Calculated properties

Formula  Space group  System  experimental value  Method  Remark  Result
Sc2Ni6Si  P-3m1  -  -  r2SCAN meta-GGA  -  lattice constant a 5.003 Å; lattice constant c 5.316 Å; density 6.776 g/cm³; mean distance to the nearest neighbour 2.354 Å; shortest distance between two atoms 2.270 Å
Br$_4$CaK$_2$  -  (100)-oriented film, approximately 12 Å thick, indexed in the ordered unit cell, with Cl on the outermost Br sites  -  HSE06 hybrid DFT  -  calculated smallest direct gap 5.334 eV
BrCaI$_2$K(010) surface  P2$_1$/m, No. 11  9.2-Å-thick slab  -  r2SCAN meta-GGA  -  surface energy 0.21 J/m²
LaLi$_2$NaP$_2$(11-20) surface  P-3m1, No. 164  6.4-Å-thick slab  -  HSE06 hybrid DFT  -  electron affinity 2.70 eV
wolframite-type MgMoO$_4$  -  indium atom occupying a molybdenum lattice site, 1 out of 4  -  r2SCAN meta-GGA  -  net spin moment of the cell 3 μB; largest spin moment on one atom 0.787 μB
Si$_{10}$TaV$_2$W$_2$  I4/mmm, No. 139  germanium atom occupying a silicon lattice site (next to 5 Si, 4 V and 1 W), 10% Ge-doped  -  r2SCAN meta-GGA  -  density of states within about 0.4 eV of the Fermi level 0.264 states/eV per atom
cubic perovskite KO$_3$Ta  -  tungsten atom occupying a potassium lattice site, 1 out of 8  KO3Ta (Pm-3m): band gap = 3.5 eV (n-type)  DFT (PBEsol)  doubtful: the moment doesn't fit the electron count, so bands are partly filled on this k-mesh  calculated widest gap near the Fermi level 1.976 eV; calculated gap between filled and empty levels 0.000 eV
As$_5$Bi$_3$Te$_6$  Pm, No. 6  -  -  DFT (PBEsol)  -  energy of mixing from Bi4Te3 and As4Te3 in the R-3m structure 17.73 meV/atom
At$_3$La  Cmcm, No. 63  two-dimensional structure, 1L nanosheet  -  HSE06+D3(BJ)  -  ionization potential 6.02 eV
ordered In$_{0.2}$Ga$_{0.8}$As$_{0.2}$Sb$_{0.8}$  Cm, No. 8  neutral vacancy on the gallium sublattice (site 1 of 4), 30-atom host supercell, chemical potentials taken from the elemental phases  -  DFT-LDA  doubtful: it includes the strain energy of another functional's geometry  defect formation energy 2.22 eV
ordered CaPd$_2$Ge$_{1.5}$Si$_{0.5}$  C222, No. 21  -  -  HISS  -  density of states within about 0.4 eV of the Fermi level 0.336 states/eV per atom
Pb$_7$S$_4$Se$_3$  C2/m, No. 12  neutral antisite selenium on the lead sublattice (site 4 of 4), supercell size: 42 atoms  -  HSEsol  -  calculated widest gap near the Fermi level 0.864 eV; calculated gap between filled and empty levels 0.864 eV
GeInO$_3$  P-31m, No. 162  tin atom occupying a germanium lattice site, 1 out of 6  -  DFT-LDA  doubtful: it includes the strain energy of another functional's geometry  substitution energy 0.47 eV
Mo$_2$P$_3$  P-6m2, No. 187  -  -  HSE06 hybrid DFT  -  density of states within about 0.4 eV of the Fermi level 0.157 states/eV per atom
KMnF3  P21/m  (100) surface, 8.8 Å film  -  LDA+U  not the ground state  net moment 1.00 μB per atom
AgGa$_2$Se$_4$  P-42m, No. 111  -  -  HSE06 hybrid DFT  -  density of states within about 0.4 eV of the Fermi level 0.375 states/eV per atom
Ir$_5$Ti  Cmmm, No. 65  neutral vacancy on the titanium sublattice, in the iridium-rich limit, using a cell of 36 atoms  -  r2SCAN meta-GGA  -  defect formation energy 2.24 eV
Cs$_2$LiSb  Cmcm, No. 63  -  -  SG4  -  mean electron mass 0.18 electron masses
EuGe2-type BaSi$_2$  -  neutral antisite barium on the silicon sublattice, supercell size: 54 atoms  -  r2SCAN meta-GGA  -  density of states within about 0.4 eV of the Fermi level 0.325 states/eV per atom
SrZn(001) surface  Pnma, No. 62  15.5-Å-thick slab  -  r2SCAN+D3(BJ)-ATM  -  density of states within about 0.2 eV of the Fermi level 0.810 states/eV per atom
chalcopyrite Sb$_2$SnZn  -  silicon atom occupying a tin lattice site, 1 out of 8  -  DFT (PBEsol)  -  calculated gap between filled and empty levels 0.000 eV
Au$_2$Nb$_5$Zr  P-4m2, No. 115  -  -  OFR2  -  volume 17.9 Å³ per atom
Na$_2$O$_6$TeZr(11-20) surface  R-3, No. 148  8.3-Å-thick slab  -  DFT (PBEsol)  -  ionization potential 6.53 eV
MoRu$_3$V$_2$  P4/mmm, No. 123  neutral vacancy on the molybdenum sublattice, 24-atom host supercell, chemical potentials taken from the elemental phases  -  HSE06 hybrid DFT  doubtful: it includes the strain energy of another functional's geometry  defect formation energy 2.27 eV